Calculated properties

compound	space group	system	theory	remark	result
4H-CSi	-	vacant Si site neighboring C on the Si site, most stable geometry for each charge state	hybrid DFT (HSE06)	the spin is unsure; not checked against measurements	relaxation volume ΔV_rel of the 0 charge state -6.7 Å³; biaxial strain coefficient of the formation energy, (001) plane, tensile strain positive, charge state q = 0 181 meV/%; rate of change of the formation energy with uniaxial-stress tensile strain along [100], q = 0, lowest value over orientations 54 meV/%; maximum ∂E_form/∂ε over orientations, uniaxial tension along [100] with lateral relaxation, charge state 0 80 meV/%
sapphire (Al2O3)	-	Re dopant on an Al site, most stable geometry for each charge state	hybrid DFT (HSE06)	not checked against measurements	charge-state +1 relaxation volume, Fermi level pinned to the valence band edge 8.0 Å³; relaxation volume in charge state +1 with the Fermi level at the conduction band minimum 16.2 Å³
monoclinic HfO2	P21/c	Ba on Hf's site next to interstitial F, in its lowest form at each charge	DD-r2SCAN	not checked against measurements	charge-state -3 relaxation volume, Fermi level pinned to the valence band edge 27.4 Å³; relaxation volume in charge state -3 with the Fermi level at the conduction band minimum 23.7 Å³; strain derivative of the defect formation energy, dE_f/dε, for biaxial tension in the (001) plane, q = -3, EF at the VBM -384 meV/%; dE^f/dε under [100] uniaxial tension, charge state -3, EF = EV -235 meV/%
HfO4Si	I41/amd	Y dopant on a Hf site neighboring a B dopant on a Si site, most stable geometry for each charge state	hybrid DFT (HSE06)	not checked against measurements	relaxation volume ΔV_rel of the 0 charge state 5.7 Å³; biaxial strain coefficient of the formation energy, (001) plane, tensile strain positive, charge state q = 0 -89 meV/%; rate of change of the formation energy with uniaxial-stress tensile strain along [100], q = 0, lowest value over orientations -78 meV/%; maximum ∂E_form/∂ε over orientations, uniaxial tension along [100] with lateral relaxation, charge state 0 -7 meV/%
monoclinic ZrO2	P21/c	Mo on Zr's site, in its lowest form at each charge	DFT (r2SCAN)	not checked against measurements	charge-state +1 relaxation volume, Fermi level pinned to the valence band edge -5.3 Å³; relaxation volume in charge state +1 with the Fermi level at the conduction band minimum -5.2 Å³
c-Si	-	substitutional Se dopant neighboring a substitutional Au dopant, most stable geometry for each charge state	DD-r2SCAN	-	charge-state -1 relaxation volume, Fermi level pinned to the valence band edge 7.9 Å³; relaxation volume in charge state -1 with the Fermi level at the conduction band minimum 10.7 Å³; strain derivative of the defect formation energy, dE_f/dε, for biaxial tension in the (001) plane, q = -1, EF at the VBM -62 meV/%; rate of change of the formation energy with uniaxial-stress tensile strain along [110], q = -1, Fermi energy at the valence band edge, lowest value over orientations -33 meV/%; max ∂E_form/∂ε for [110] uniaxial stress, tension positive, maximum taken over orientations, charge state q = -1, εF = VBM -25 meV/%
hexagonal La2O3	P-3m1	Zr on La's site next to a vacancy of La, in its lowest form at each charge	DFT (r2SCAN)	not checked against measurements	charge-state -2 relaxation volume, Fermi level pinned to the valence band edge 0.5 Å³; relaxation volume in charge state -2 with the Fermi level at the conduction band minimum -0.1 Å³; strain derivative of the defect formation energy, dE_f/dε, for biaxial tension in the (001) plane, q = -2, EF at the VBM -77 meV/%; rate of change of the formation energy with uniaxial-stress tensile strain along [100], q = -2, Fermi energy at the valence band edge, lowest value over orientations -21 meV/%; max ∂E_form/∂ε for [100] uniaxial stress, tension positive, maximum taken over orientations, charge state q = -2, εF = VBM -4 meV/%
wurtzite GaN	P63mc	Be at an interstitial site neighboring a Be dopant on a Ga site, most stable geometry for each charge state	DD-r2SCAN	not checked against measurements	charge-state +1 relaxation volume, Fermi level pinned to the valence band edge -1.5 Å³; relaxation volume in charge state +1 with the Fermi level at the conduction band minimum 4.5 Å³; strain derivative of the defect formation energy, dE_f/dε, for biaxial tension in the (001) plane, q = +1, EF at the VBM 12 meV/%; rate of change of the formation energy with uniaxial-stress tensile strain along [100], q = +1, Fermi energy at the valence band edge, lowest value over orientations -9 meV/%; max ∂E_form/∂ε for [100] uniaxial stress, tension positive, maximum taken over orientations, charge state q = +1, εF = VBM 30 meV/%
quartz (O2Si)	P3221	vacant Si site neighboring a Sn dopant on a Si site, most stable geometry for each charge state	DD-r2SCAN	depends on the cell's size; not checked against measurements	relaxation volume ΔV_rel of the 0 charge state -6.2 Å³; biaxial strain coefficient of the formation energy, (001) plane, tensile strain positive, charge state q = 0 -54 meV/%; rate of change of the formation energy with uniaxial-stress tensile strain along [100], q = 0, lowest value over orientations -63 meV/%; maximum ∂E_form/∂ε over orientations, uniaxial tension along [100] with lateral relaxation, charge state 0 8 meV/%
monoclinic Ga2O3	-	Zn dopant on a Ga site neighboring a Fe dopant on a Ga site, most stable geometry for each charge state	DFT (r2SCAN)	not checked against measurements	relaxation volume ΔV_rel of the 0 charge state 1.3 Å³
β-N4Si3	-	Mg dopant on a Si site neighboring a C dopant on a Si site, most stable geometry for each charge state	DFT (r2SCAN)	not checked against measurements	charge-state -2 relaxation volume, Fermi level pinned to the valence band edge 5.4 Å³; relaxation volume in charge state -2 with the Fermi level at the conduction band minimum 0.8 Å³; strain derivative of the defect formation energy, dE_f/dε, for biaxial tension in the (001) plane, q = -2, EF at the VBM -182 meV/%; rate of change of the formation energy with uniaxial-stress tensile strain along [100], q = -2, Fermi energy at the valence band edge, lowest value over orientations -155 meV/%; max ∂E_form/∂ε for [100] uniaxial stress, tension positive, maximum taken over orientations, charge state q = -2, εF = VBM 70 meV/%
zinc-blende GaAs	F-43m	Mg on Ga's site next to interstitial Li, in its lowest form at each charge	DFT (r2SCAN)	-	relaxation volume ΔV_rel of the 0 charge state 14.8 Å³; (dE_f/dε_∥)_min over orientations, (001) biaxial strain, tension positive, q = 0 -81 meV/%; upper bound over defect orientations of the formation energy change per unit tensile biaxial strain in the (001) plane, defect charge 0 -68 meV/%; rate of change of the formation energy with uniaxial-stress tensile strain along [110], q = 0, lowest value over orientations -40 meV/%; maximum ∂E_form/∂ε over orientations, uniaxial tension along [110] with lateral relaxation, charge state 0 -26 meV/%